Computed values

According to a mean-field microkinetic model on rev-vdW-DF2 (worse than guessing on published processes), thermal ALD of MoSi2 on Si-terminated tetragonal MoSi2(112) from MoBr4, then SiHCl3, then H2 (doses: 10 Pa for 2 s then 100 Pa for 10 s then 100 Pa for 10 s, with 5 s purges) (remark: this model missed its lab check; growth from the precursor alone may be false; no growth of MoSi2; that may be false, as this functional puts deposition too far uphill; not yet steady) has a net Mo growth per cycle (200 °C) of 0.013 atoms/nm², a net Si growth per cycle (200 °C) of -0.011 atoms/nm², a net Mo growth per cycle (300 °C) of 0.13 atoms/nm² and a net Si growth per cycle (300 °C) of 0.0055 atoms/nm². According to a mean-field microkinetic model on optB88-vdW//rev-vdW-DF2 (worse than guessing on published processes), plasma-free ALD of Mo metal on Mo(321) by successive pulses of Mo(C6H6)2, O2 and H2 (doses: 10 Pa for 2 s then 100 Pa for 10 s then 100 Pa for 10 s, with 5 s purges) (remark: this model missed its lab check; every site acts as a step edge in the model; the precursor already loosens a ligand as it lands; the model has no sink for the precursor's carbon, so any that stays limits growth; saturation is unsure, as dense layers rebuild the surface; self-limited growth) has a net Mo growth per cycle (400 °C) of 3.1 atoms/nm². According to a mean-field microkinetic model on optB88-vdW//rev-vdW-DF2 (worse than guessing on published processes), the Mo3Si film grown by thermal ALD from sequential Mo(C6H6)2 and SiH3Cl exposures, in that order, on Si-terminated Mo3Si(110) (doses: 10 Pa for 2 s then 100 Pa for 10 s, with 5 s purges) (remark: this model missed its lab check; the model has no sink for the precursor's carbon, so any that stays limits growth; no growth of Mo3Si, with solid SiC favoured; that may be false, as this functional puts deposition too far uphill; the lack of growth may be false, as a ligand can't leave in the model) has a net Mo growth per cycle (100 °C) of 0.00 atoms/nm², a net Si growth per cycle (100 °C) of 0.00 atoms/nm², a net Mo growth per cycle (200 °C) of 0.00 atoms/nm² and a net Si growth per cycle (200 °C) of 0.00 atoms/nm².